Calculated properties

| Formula | Space group | Theory | Calculated bandgap energy [eV] |
|---|---|---|---|
| inverse spinel Mg2TiO4 | Imma | DD-RSH-CAM | 6.1 |
| Ti2SnO6 | P42/mnm | HSE | 3.3 |